Computed values

- melt-quenched amorphous InGaZnO₄ (quench rate 270 K/ps), Zn atom (bonded to 4 O at 1.89 to 2.14 Å), quenched structure 2, no defects: r²SCAN with semicore states (remark: such values missed their lab check; a learned potential made the glass) quadrupole coupling C_Q of ⁶⁷Zn 26.1 MHz